Calculated properties

formula, space group, case, functional, result
Br2Pb2Se, R-3m, "uniaxial [1-100] strain of -3.6%, laterally clamped", r2SCAN+rVV10, average nearest-neighbour interatomic distance 3.013 angstrom; shortest bond length from Se to its first coordination sphere 3.039 angstrom; distance from Se to its farthest first-shell neighbor 3.073 angstrom
CaRuO4, I41/amd, "-3% biaxial strain in the (001) plane, other dimensions held", r2SCAN, average nearest-neighbour interatomic distance 1.849 angstrom; shortest bond length from Ru to its first coordination sphere 1.761 angstrom; distance from Ru to its farthest first-shell neighbor 1.761 angstrom